the O interstitial at the 48.9° asymmetric Σ51 (1 -4 0)/(-10 -2 7) grain boundary in bcc Mo (number 76 of 121 candidate sites, most stable first, ranked by a machine-learned force field, solute areal density 0.81 nm⁻²) was studied in DFT-PBEsol (remark: not checked against measurements; the solute changed the boundary's structure), where its segregation energy, E_seg = E(segregated) − E(most stable site in bulk Mo) equals -1.52 eV.